## CuAsSe (space group P-3m1)
PBEsol results
ΔEf: -0.05 eV per atom

## tetragonal Sr3Sc2O5Te (space group P4/mmm, no. 123)
LDA results
remark: doubtful: it includes the strain energy of another functional's geometry
ΔEf: -3.27 eV per atom

## monoclinic TlBr2I (space group C2/m, no. 12)
LDA results
ΔEf: -0.75 eV per atom

## monoclinic Li5InO4 (space group C2/m, no. 12)
MACE-MPA-0+D3(BJ) (machine-learned potential) results
ΔEf: -1.93 eV per atom

## orthorhombic BaYAgS2Te (space group Cmcm, no. 63)
r²SCAN results
ΔEf: -1.72 eV per atom

## orthorhombic SrLaAgSe3 (space group Cmcm, no. 63)
LDA results
remark: doubtful: it includes the strain energy of another functional's geometry
ΔEf: -1.55 eV per atom

## Fe5Ga (space group Cmmm)
optB88-vdW results
remark: doubtful: it includes the strain energy of another functional's geometry
ΔEf: -0.04 eV per atom

## tetragonal SrScSb (space group P4/nmm, no. 129)
GAM results
ΔEf: -0.44 eV per atom

## tetragonal ZrTi2Ag (space group P4/mmm, no. 123)
RPA@r²SCAN results
ΔEf: 0.03 eV per atom

## monoclinic Sn5Si7 (space group Cm, no. 8)
r²SCAN results
ΔEf: 0.25 eV per atom

## hexagonal Ti4C2SbTe (space group P-6m2, no. 187)
PBEsol results
ΔEf: -0.81 eV per atom

## CuInTe2 (space group Pmn21)
r²SCAN+D3(BJ) results
ΔEf: -0.28 eV per atom
lab value: CuInTe2 (I-42d): formation enthalpy -107.1 kJ/mol

## orthorhombic Hf2WSi6 (space group C222, no. 21)
AM05 results
ΔEf: -0.58 eV per atom

## CsRbLi2Se2 (space group P4mm)
PET-OMat-S (machine-learned potential) results
ΔEf: -1.19 eV per atom

## tetragonal YPt3Ge (space group P4mm, no. 99)
PET-MAD-S 1.6 (machine-learned potential) results
ΔEf: -0.97 eV per atom

## trigonal BaLaAg2Sb2 (space group P-3m1, no. 164)
r²SCAN results
ΔEf: -0.89 eV per atom

## ZrNbBi (space group I4/mmm)
TM results
ΔEf: -0.29 eV per atom

## orthorhombic CuAgIn4Sn4 (space group Amm2, no. 38)
PET-OMAD-S (machine-learned potential) results
ΔEf: 0.04 eV per atom

## Y4AsP2Se (space group P2/m)
PBEsol results
ΔEf: -1.78 eV per atom

## hexagonal W3N (space group P6322, no. 182)
BEEF-vdW results
ΔEf: 0.03 eV per atom

## La2Si3 (space group Imm2)
optB88-vdW results
ΔEf: -0.63 eV per atom

## Mn7S3Te4 (space group Imm2)
PBEsol results
remark: not the ground state
ΔEf: -0.04 eV per atom

## trigonal Ag2TeI6 (space group P-31m, no. 162)
r²SCAN+rVV10 results
ΔEf: -0.46 eV per atom

## tetragonal AuMg4 (space group I4/mmm, no. 139)
r²SCAN results
ΔEf: -0.25 eV per atom